Crystal  Space group  Method  Result
TlBaScBr6  P21  r²SCAN  formation energy per atom -1.96 eV per atom
monoclinic CsCrSnSe₄  Pm  r2SCAN+rVV10  computed direct band gap 1.18 eV
hexagonal PtBiH  P6̄m2  r2SCAN+rVV10  formation energy per atom 0.15 eV per atom
Zn8I2O15  P-31m  r²SCAN  magnetic moment 0.00 μ_B/atom